DFT results

Pd5Fe2 (No. 15) was studied in HISS, where its calculated electronic band gap equals 0.00 eV.
The (110) surface of CuPtSb (F-43m) (10.7 Å film) was studied in HSE06 hybrid DFT, where its calculated electronic band gap equals 0.00 eV.
Within r2SCAN meta-GGA, CuCo8 (No. 139) is found to have a calculated electronic band gap of 0.00 eV.
Within HSE06 hybrid DFT, AlY4Cl5(010) (No. 12) (film thickness 5.6 Å) is found to have a calculated electronic band gap of 0.00 eV.
Within HSE06+D3(BJ), palladium(IV) fluoride (PdF4) (No. 64) (remark: doubtful) is found to have a calculated electronic band gap of 0.92 eV.
Hf3N (No. 167) was studied in HSE06 hybrid DFT, where its calculated electronic band gap equals 0.00 eV.
Within HSE06 hybrid DFT, ZrKF5(001) (No. 71) (film thickness 13.7 Å) is found to have a calculated electronic band gap of 8.13 eV.
CoRhMnSi(110) (No. 216) (film thickness 4.1 Å) was studied in HSE06 hybrid DFT, where its calculated electronic band gap equals 0.00 eV.
Within optPBE-vdW, ThCs2H2S4 (No. 2) is found to have a calculated electronic band gap of 2.82 eV.
Within BEEF-vdW, the (110) surface of MgRuNiGa (F-43m) (8.4 Å film) is found to have a calculated electronic band gap of 0.00 eV.
Mo5Ta7W4 (No. 215) was studied in r2SCAN meta-GGA, where its calculated electronic band gap equals 0.00 eV.
Cu3Sr(11-20) (No. 166) (film thickness 6.2 Å) was studied in HSE06 hybrid DFT, where its calculated electronic band gap equals 0.00 eV.
Au3Nb2(110) (No. 139) (film thickness 8.1 Å) was studied in HSE06 hybrid DFT, where its calculated electronic band gap equals 0.00 eV.
Within DFT (PBEsol), In6Rh7PtSc2 (No. 6) is found to have a calculated electronic band gap of 0.00 eV.
AlAgSiTe2Se2 (No. 5) was studied in HSE06 hybrid DFT, where its calculated electronic band gap equals 2.58 eV.
Within HSE06 hybrid DFT, a thin (001)-oriented layer of LaCa4Se5 (≈15-Å-thick layer, film plane {100} in the underlying cubic frame, outermost Ca exchanged for Mg) is found to have a calculated electronic band gap of 0.00 eV.
Within r2SCAN+SOC, Al3Pt2SrBa (No. 8) is found to have a calculated electronic band gap of 0.00 eV.
KMnO4 (Pnma) was studied in r2SCAN meta-GGA, where its calculated electronic band gap equals 2.25 eV.
Within DFT (PBEsol), Pb6S2SeTe3(010) (No. 12) (film thickness 13.2 Å) is found to have a calculated electronic band gap of 0.84 eV.
Sn2PdLa(001) (No. 63) (film thickness 4.6 Å) was studied in HSE06 hybrid DFT, where its calculated electronic band gap equals 0.00 eV.
As measured, CdSnP2 (I-42d) has a band gap of 1.17 eV (chalcopyrite). cadmium tin diphosphide chalcopyrite was studied in r2SCAN meta-GGA, where its calculated electronic band gap equals 0.79 eV.
MgRbSbBr6(11-20) (No. 149) (film thickness 7.1 Å) was studied in HSE06 hybrid DFT, where its calculated electronic band gap equals 4.21 eV.
Within r2SCAN meta-GGA, BiSc4Se3 (No. 69) is found to have a calculated electronic band gap of 0.00 eV.
Within rMS-RPBEl, V2AuS4 (Imm2) is found to have a calculated electronic band gap of 0.00 eV.